Computed values

Task: estimate the PBEsol+DMFT result for V2AlC MAX phase (P6_3/mmc, no. 194).
Answer: largest long-lived d-shell local moment in the paramagnetic state 0.153 μ_B and largest equal-time local magnetic moment of any d shell 1.799 μ_B

Task: estimate the rVV10 result for the Bi_W defect (next to 1 S and 5 Se) in TaW3S3Se5 (P1, no. 1) (1 in 6).
Answer: density of states N(E) averaged over approximately EF ± 0.4 eV 0.482 states/eV per atom

Q: What does r2SCAN give for SrCaSi (F-43m, no. 216)?
A: The mh* (harmonic average over directions) is 0.639 mₑ.

Task: estimate the SevenNet-l3i5 (machine-learned potential) result for WCuAl (P3_112, no. 151).
Answer: cell volume per atom 14 Å³ per atom

Q: What does PBEsol give for the (100) surface of ZnTa2O6 (P42/mnm) (7.1 Å film)?
A: The ionization energy is 7.5 eV.

Q: What does WC give for a (110) film of Mg8La (about 14 Å thick ({100} on the underlying cubic axes))?
A: The calculated band gap is 0.0 eV.

Q: What does HISS give for a (110)-oriented surface of Pt8Ga (I4/mmm, no. 139) (11.7 Å film)?
A: The vacuum work function is 5.6 eV.

Q: What does r2SCAN give for a neutral O interstitial in CaPt3B (P-6m2) (30-atom cell)?
A: The maximum host-atom displacement is 0.613 Å.

Task: estimate the PET-MAD-S 1.6 (machine-learned potential) result for HfPd4Au4 (I4/mmm, no. 139).
Answer: ΔEf -0.4 eV per atom

Q: What does PBEsol+D3 give for a thin (10-10)-oriented layer of Li3LaAs2 (about 11 Å thick)?
A: The EA is 3.6 eV.

Task: estimate the PBEsol result for a (001)-oriented surface of SrY2F8 (C2, no. 5) (10.3 Å film).
Answer: surface energy per unit area 0.5 J/m2

Q: What does vdW-DF-cx give for Mg3Rh3Ge (R-3m, no. 166)?
A: The density of states N(E) averaged over approximately EF ± 0.4 eV is 0.226 states/eV per atom.

Q: What does PBEsol give for YbPt5 (P6/mmm, no. 191) (remark: doubtful: two programs disagree under PBEsol)?
A: The density of states N(E) averaged over approximately EF ± 0.4 eV is 0.634 states/eV per atom.

Q: What does r2SCAN give for Hg substituting for Al (site 3 of 3) in Sc2InAl3N6 (Pmm2) (1 in 12)?
A: The net μ_spin per cell is 1 μ_B and the highest spin magnetic moment among all atomic sites is 0.172 μ_B.

Task: estimate the r2SCAN result for a (100)-oriented surface of BeTl2SiTe4 (I-42m, no. 121) (4.2 Å film).
Answer: calculated direct band gap 0.822 eV

Q: What does vdW-DF2 give for the Ti_Pt× defect in TiPt2S2Se4 (P-3m1, no. 164) (36-atom cell, from the pure elements) (remark: doubtful: it includes the strain energy of another functional's geometry)?
A: The defect formation energy is -2.7 eV.

Task: estimate the HSE06 result for BaRhAl6 (P4/mmm, no. 123).
Answer: density of states N(E) averaged over approximately EF ± 0.4 eV 0.310 states/eV per atom

Q: What does r2SCAN+SOC give for the V_As× defect (site 2 of 2) in La6As3TeSe2 (P-1, no. 2) (36-atom cell)?
A: The density of states N(E) averaged over approximately EF ± 0.4 eV is 0.474 states/eV per atom.

Q: What does optB88-vdW give for the Co_Ca defect in ilmenite-type CaSnO3 (1 in 8) (remark: doubtful: it includes the strain energy of another functional's geometry)?
A: The energy of substitution is 6.0 eV.

Task: estimate the rVV10 result for a freestanding sheet of FePd2O6 (P-31m, no. 162) (1 layer) (remark: doubtful).
Answer: ΔEf -0.7 eV per atom

Task: estimate the PBEsol result for a (10-10) film of Hf6ZnSn2 (about 13 Å thick (on the ordered crystal's own axes), with Sb for the outermost Sn).
Answer: density of states N(E) averaged over approximately EF ± 0.2 eV 0.943 states/eV per atom

Q: What does HSE06 give for the P_S defect in In2S2Se (I4_1md, no. 109) (1 in 16)?
A: The calculated largest gap near EF is 1.613 eV, the calculated gap between the highest occupied and lowest unoccupied levels is 1.613 eV, the net μ_spin per cell is 1 μ_B and the highest spin magnetic moment among all atomic sites is 0.476 μ_B.

Task: estimate the HSE06 result for a (100)-oriented surface of Sc5SiS5 (C2/m, no. 12) (5.5 Å film).
Answer: density of states N(E) averaged over approximately EF ± 0.2 eV 0.194 states/eV per atom

Task: estimate the mBEEF result for a neutral H interstitial in ScGaAlN3 (Cmc21) (24-atom cell).
Answer: calculated largest gap near EF 2.897 eV and calculated gap between the highest occupied and lowest unoccupied levels 0.000 eV

Task: estimate the HSE06 result for TiGe3O8 (P2/m, no. 10).
Answer: calculated largest gap near EF 3.098 eV and calculated gap between the highest occupied and lowest unoccupied levels 3.098 eV

Task: estimate the HSE06 result for a (010) film of Ba3IrO6 (about 12 Å thick (on the ordered crystal's own axes)) (remark: not the ground state).
Answer: ionization energy 4.8 eV

Q: What does SevenNet-0+D3(BJ) (machine-learned potential) give for Zr3S2Se4 (C2/m, no. 12)?
A: The modulus of rigidity (Hill average) is 17.59 GPa, the Young's modulus (Voigt–Reuss–Hill average) is 44.11 GPa and the Voigt-Reuss-Hill Poisson ratio ν_VRH is 0.253.

Q: What does r2SCAN give for Sc2NiIn2Sn4 (Cmmm)?
A: The ΔEf is -0.4 eV per atom.

Task: estimate the r2SCAN+rVV10 result for the Co_Ni defect (site 2 of 2) in Ni2AgCuIn8 (P422, no. 89) (1 in 4).
Answer: density of states N(E) averaged over approximately EF ± 0.4 eV 0.450 states/eV per atom

Task: estimate the rVV10 result for a freestanding sheet of InGaSTe (R3m, no. 160) (1 layer).
Answer: cleaving energy 0.3 J/m2

Q: What does r2SCAN+D4 give for a (010)-oriented surface of K2HSBr (P2_1/m, no. 11) (12.0 Å film)?
A: The surface energy per unit area is 0.3 J/m2.

Q: What does r2SCAN+SOC give for the (100) surface of CdC4N2H4Cl2 (C2/m) (11.5 Å film)?
A: The EA is 4.0 eV.